## clean β-Si₃N₄(101̄0) surface, Zr atom (in Cl2Zr; bonded to 2 Cl, and to 3 N of the surface) of reacted ZrCl4 (split into Cl2Zr (on N and Si) and 2 × Cl (on Si)), adsorbed at a surface density of 0.76 × 10¹⁴ per cm²
r2SCAN ΔSCF on r2SCAN+rVV10 geometries results
remark: not checked against measurements; other products may be lower; less sure for a transition metal in a compound
initial-state Zr 3d5/2 chemical shift referenced to Zr bonded to 4 Cl atoms in the free ZrCl₄ molecule: 0.24 eV